With HSE06 + transition-state theory with a kT/h prefactor, we obtain for a Ge dangling bond (backed by two Si and one Ge) near the interface of SiO2 on relaxed Si0.5Ge0.5(001) (0.5 Å into the Si0.5Ge0.5 from interface 2, total charge 0, reaction: Ge• + H2 → Ge-H + H) (remark: one path at one site in one model; the released atom ends up bonded, not free; this method missed its lab check) a log10 of the zero-point-corrected forward rate per second (at 125 °C) of -4.7 and a log10 of the zero-point-corrected forward rate per second (at 400 °C) of 2.8.
With HISS + transition-state theory with a kT/h prefactor, we obtain for a threefold-coordinated C atom on a top-layer Si site (three C neighbors, one dangling bond) near the polar 4H-SiC/SiO2 interface in model 4 (0.9 Å into the 4H-SiC from interface 1, the Si face, (0001), of 4H-SiC against SiO2, total charge 0, reaction: C• + H2O → C-OH + H) (remark: one path at one site in one model; not checked against measurements) a log10 of the zero-point-corrected forward rate per second (at 125 °C) of -17.0, a log10 of the zero-point-corrected forward rate per second (at 400 °C) of -4.6, a log10 of the zero-point-corrected reverse rate per second (at 125 °C) of -0.9 and a log10 of the zero-point-corrected reverse rate per second (at 400 °C) of 5.0.